First-principles data

Task: estimate the r2SCAN+rVV10 result for the (-1 1 1) facet of C12H12Br3N2Sb (space group P-1) (terminated by H (out of CH2), with H, half a layer of H, half a layer of H, CH (out of CH2) and C beneath).
Answer: outward relaxation of surface H atoms relative to the slab center 0.12 angstrom